Within DFT-r2SCAN, a substitutional Au impurity at the Ni site in BaNiO2 (space group #63) (1 out of 8) is found to have a calculated widest band gap in the vicinity of the Fermi level of 0.765 eV and a calculated occupied-unoccupied gap of 0.000 eV.

Within DFT-PBEsol, Re substituting for Mg (site 1 of 2) in Mg2SiO4 (space group P-3m1) (1 in 8) is found to have a calculated widest band gap in the vicinity of the Fermi level of 3.565 eV and a calculated occupied-unoccupied gap of 0.000 eV. Experimentally, undoped Mg2SiO4 (forsterite, Pnma) has a band gap of 8.4 eV (single crystal).

Within DFT-HSE06, a substitutional As impurity at the Te site (site 3 of 5) in W4Se3Te5 (space group #156) (1 out of 15) (remark: doubtful) is found to have a calculated widest band gap in the vicinity of the Fermi level of 0.961 eV, a total spin moment per cell of 0.500 Bohr magnetons and a largest single-site spin moment (m_max) of 0.106 Bohr magnetons.

A substitutional Cd impurity at the Hg site in Ag2HgGeSe2Te2 (space group #5) (1 out of 4) was studied in evGW0@r²SCAN, where its calculated widest band gap in the vicinity of the Fermi level equals 0.269 eV and its calculated occupied-unoccupied gap equals 0.269 eV.

A substitutional Zn impurity at the Cu site in Cu2Ga2STe3 (space group #5) (1 out of 8) was studied in DFT-PBEsol, where its calculated widest band gap in the vicinity of the Fermi level equals 0.303 eV and its calculated occupied-unoccupied gap equals 0.000 eV.

In substituting for Pb (next to 3 Se) in PbCdSeTe (space group P1) (1 in 9) was studied in DFT-HSE06, where its calculated widest band gap in the vicinity of the Fermi level equals 0.325 eV and its calculated occupied-unoccupied gap equals 0.000 eV.

Within PBE0, N substituting for O (site 4 of 4) in HfSn3O8 (space group P2) (1 in 16) is found to have a calculated widest band gap in the vicinity of the Fermi level of 4.001 eV, a calculated occupied-unoccupied gap of 4.001 eV, a total spin moment per cell of 1 Bohr magnetons and a largest single-site spin moment (m_max) of 0.775 Bohr magnetons.

Within DFT-HSE06, RbK2SbBr6 (space group R3) is found to have a calculated widest band gap in the vicinity of the Fermi level of 3.966 eV and a calculated occupied-unoccupied gap of 3.966 eV.

Within DFT-PBEsol, a substitutional Gd impurity at the Cd site in ilmenite cadmium metastannate (space group #148) (1 out of 8) is found to have a calculated widest band gap in the vicinity of the Fermi level of 1.172 eV and a calculated occupied-unoccupied gap of 0.000 eV. Measurements on undoped CdSnO3 (ilmenite, R-3) find a band gap of 3.07 eV.

A substitutional Ag impurity at the Ta site in NiTa2O6 (nickel tantalate) (space group #136) (1 out of 8) was studied in DD-RSH-CAM, where its calculated widest band gap in the vicinity of the Fermi level equals 2.568 eV, its calculated occupied-unoccupied gap equals 1.818 eV, its total spin moment per cell equals 8 Bohr magnetons and its largest single-site spin moment (m_max) equals 1.850 Bohr magnetons.

Within DFT-HSE06, TiGaF5 (space group #15) is found to have a calculated widest band gap in the vicinity of the Fermi level of 2.651 eV and a calculated occupied-unoccupied gap of 2.651 eV.

CaSiN2 (calcium silicon nitride) (space group #122) was studied in MGGAC, where its calculated widest band gap in the vicinity of the Fermi level equals 4.897 eV and its calculated occupied-unoccupied gap equals 4.897 eV. In the lab, CaSiN2 (orthorhombic, Pbca) shows an optical gap of 4.16 eV (approximate value, diffuse reflection spectrum).